r²SCAN+rVV10 predicts that VRuIrGa [F-43m, no. 216] (under 3 GPa pressure) has a volume of 13.4 Å³ per atom.
MACE-MPA-0 (machine-learned potential) predicts that Sc2AgGa3 [P3m1] (on the lattice of Sc2CuGa3) has a lowest optical phonon at the zone centre (negative if imaginary) of 107.9 cm⁻¹.